Simulation summary

At the BEEF-vdW on rev-vdW-DF2 geometries level, an ordered monolayer of the phosphonic acid C12H27O3P (R-PO(OH)2 → RPO3H* + ½ H2, R = dodecyl) on (0001) face of bare cobalt (remark: not checked against measurements; a small difference, which magnifies errors) shows a grafting energy per additional molecule between grafting densities of 3.17 and 3.81 nm⁻² (negative = favourable) of -0.3 eV and a grafting energy per additional molecule between grafting densities of 3.81 and 4.76 nm⁻² (negative = favourable) of -1.4 eV. At the r2SCAN+rVV10 level, Gd-Ta co-doped m-HfO2 (P21/c), 12.5 cat% Gd and 12.5 cat% Ta (cell and ions relaxed to zero stress, single Hf24Gd4Ta4O64 SQS cell) shows an average low-frequency dielectric constant at constant strain of 18.7, an ε_min^S (static, smallest principal value) of 15.0, an intermediate principal static κ at fixed strain of 19.6 and a largest principal static dielectric constant at fixed strain of 21.5. According to PBE0-D3(BJ) on r2SCAN+rVV10 geometries, the reaction Si-C + H2 → Si-H + H-C of one molecule with one Si-C bond in a-SiOCN containing 11 at.% H (Si40O40N18C10H14 cell) (at one 1.98 Å bond picked for a low transition state, with the attacked Si bonded to 2 O, 1 N and 1 C, and the leaving C to 2 H and 2 Si at angles of 97°, 109° and 140° to the bond) (remark: the same calculation in r2SCAN+rVV10 missed its lab check on reaction energies; the glass is a bond-switching model) has an overall reaction energy from the free gas molecule and guest-free glass to the product (negative if downhill) of -2.27 eV. According to LC-ωPBE-D3(BJ)/SMD//B3LYP-D4, the reaction of the HF2⁻ anion with SiH3–SnH3 (model compound for SiGeSn) that cleaves the Si–Sn linkage in water (3 additional explicit H₂O, etchant at 1 mol L⁻¹, associative reaction path) (remark: this method missed its lab check) has a ΔG_RC relative to isolated reactants (T = 25 °C) of 30.0 kJ mol⁻¹, a relative Gibbs energy of TS1 (Si-F formation, 25 °C, separated reactants taken as zero) of 66.2 kJ mol⁻¹, a Gibbs free energy of the first intermediate (adduct) relative to the separated reactants at 25 °C of 61.3 kJ mol⁻¹, a second-intermediate free energy referenced to the free reactants (bond broken, entering group bonded to the centre, 25 °C) of 64.9 kJ mol⁻¹, a G_rel of intermediate 3 (bond cleaved, new substituent on the central atom, 25 °C, zero at isolated reactants) of 54.7 kJ mol⁻¹ and a G_rel of the 4th TS (H transfer, 25 °C, zero at separated reactants) of 61.3 kJ mol⁻¹. At the HSE06 on r2SCAN geometries level, an O atom (bonded to 1 Ga and 2 Zn at 1.83 to 1.93 Å) in amorphous Ga-Zn oxide (Ga:Zn = 2:1) (defect-free, quenched sample 2) (remark: such values missed their lab check; a learned potential made the glass) shows an oxygen-17 quadrupolar coupling C_Q of 5.99 MHz. At the r2SCAN ΔSCF level, a Zn atom (neighbours O at 1.93, 1.98, 2.17 and 2.37 Å; H at 1.70 Å; nearest metal Zn at 2.61 Å; 1.7 Å from the defect) at an O vacancy holding one H (charge +1; as H on metal; the missing O was bonded to 1 In, 1 Ga and 2 Zn; nearest metals Zn at 1.9 Å, Zn at 2.0 Å, Ga at 2.9 Å, Ga at 3.0 Å and In at 3.7 Å) in a-In–Ga–Zn–O with cation ratio In:Ga:Zn = 4:2:3 (remark: not checked against measurements; a learned potential made the glass; includes a lasting rearrangement of the glass; without the cell's charged background, about 0.2 eV higher per unit of positive charge) shows a Zn 2p XPS binding energy shift vs. the mean over Zn atoms in the defect-free film of 0.46 eV. At the r2SCAN+rVV10//rev-vdW-DF2 level, the Langmuir–Hinshelwood step cyclo[CCHCH(O)CHCH](a) + O(a) → cyclo[CCCH(O)CHCH](a) + OH(a) over Ru(10-11) (remark: not checked against measurements) shows a Δ_rE for separately adsorbed species of 0.77 eV. At the r2SCAN with HSE06 band edges level, carbon-site chromium in 3C-carborundum (space group F-43m, #216) (remark: such peaks were too low in GaN; this method missed its lab check on levels) shows an emission maximum assuming radiative electron capture by a center of charge +2 of 1.08 eV. At the r2SCAN+rVV10 level, single Fe atom on Se-deficient freestanding monolayer 1T-HfSe2, with a closest pair of Se atoms removed from the top and bottom surfaces (as adsorbed) shows a Bader charge of Fe of -0.39 e, a closest Fe–Se distance of 2.38 Å and a closest Fe–Hf distance of 2.64 Å. At the PBEsol + dilute-defect thermodynamics level, an aluminum antisite on the scandium site in scandium trialuminide (space group Pm-3m, #221) (remark: not checked against measurements) shows a low-temperature effective formation energy at exact stoichiometry of 1.68 eV. At the ωB97X-D3(BJ) level, the transition state of the gas-phase reaction Si(CH3)3(N(CH3)2) + cyclo[NHSiH2NHSiH2] → Si(CH3)3(cyclo[NSiH2NHSiH2]) + HN(CH3)2 (singlet path; second reactant: a molecular model of a silazane ring of two Si; surface modeled: silicon nitride) shows an incipient H–N bond distance of 1.08 Å and a BO_Mayer(H–N) of the forming bond of 0.74. According to scalar-relativistic CCSD(T), a free pair of neutral carbon and rhodium atoms (state: lowest found, energy reference: free atoms) (remark: not checked against measurements) has an interaction energy at a separation of 1 Å of 24.79 eV, an interaction energy at a separation of 1.1 Å of 10.59 eV, an interaction energy at a separation of 1.2 Å of 2.468 eV, an interaction energy at a separation of 1.3 Å of -2.129 eV and an interaction energy at a separation of 1.4 Å of -4.605 eV. At the HISS level, interstitial Zn in diamond cubic Si (space group Fd-3m) (net spin 1 μB at charge +1 and 0 μB at charge 0) (remark: such values missed their lab check) shows a luminescence band width at 0 K for capture of an electron by the defect with charge +1 of 0.04 eV and an emission linewidth at 0 K for hole capture by the 0 charge state of 0.05 eV. At the r²SCAN level, interstitial sulfur in titanium(III) nitride (space group Fm-3m, #225) (S kicks out one N and occupies its site, S2 partial pressure of 1 bar, neglecting compound formation) (remark: not checked against measurements; the small cell strains the interstitial, raising its energy) shows a log₁₀ c_eq (dissolved S atoms per host atom, T = 100 °C) of -96.0, a log₁₀ c_eq (dissolved S atoms per host atom, T = 400 °C) of -55.2 and a log₁₀ c_eq (dissolved S atoms per host atom, T = 800 °C) of -36.2. At the ωB97M-V//PBE0-D3(BJ) level, the gas-phase reaction Ir(acac)(cod) + NH3 → Ir(NH2)(cod) + Hacac (acac: acetylacetonato, cod: 1,5-cyclooctadiene) (remark: not checked against measurements; a species has a lower, rearranged form) shows an enthalpy change of the reaction at 298 K of 183.4 kJ mol⁻¹, a Gibbs free energy of reaction at 298 K and 1 bar of 164 kJ mol⁻¹, a Gibbs free energy of reaction at 500 K and 1 bar of 150 kJ mol⁻¹ and a Gibbs free energy of reaction at 700 K and 1 bar of 135 kJ mol⁻¹. According to DD-PBE0 on HSE06 geometries, an indium vacancy neighboring a phosphorus vacancy in cubic indium monophosphide (space group F-43m, #216) (charge -1, spin 1/2, about C3v symmetry, nucleus: P with 4 In at 2.56 Å, 6.33 Å from the atom with the most spin, mean of 3 alike) (remark: this charge is never the stable one; the isotropic part lacks core polarization) has an isotropic ³¹P hyperfine coupling constant of 17.4 MHz and an axial hyperfine parameter b of phosphorus-31 (with A∥ = a + 2b) of 2.45 MHz.